## InAl4AgSe8 in P-42m
GGA-PBEsol results
hole eff. mass (directional harmonic avg.): 0.784 m_0
G_Hill: 17.70 GPa
E_VRH: 45.82 GPa
elastic stiffness coefficient c11: 61.08 GPa
elastic stiffness coefficient c12: 44.42 GPa
elastic stiffness coefficient c13: 24.21 GPa

## ordered Hf0.25Zr0.75O2 in P422
TM results
hole eff. mass (directional harmonic avg.): 1.320 m_0

## Ga4In2Te3Se3 in Cm, two-dimensional crystal, 2-layer slab
r²SCAN+D3(BJ) results
hole eff. mass (directional harmonic avg.): 0.930 m_0

## HgZnMg2Se4 in Cm
GGA-PBEsol results
hole eff. mass (directional harmonic avg.): 0.299 m_0
G_Hill: 16.88 GPa
E_VRH: 45.69 GPa
highest Γ-point phonon frequency of the simulation cell: 295.1 cm⁻¹
alloy formation enthalpy from the Cm parent compounds MgHgSe2 and MgZnSe2: 5.618 meV per atom
Poisson's ratio ν_H in the Hill approximation: 0.353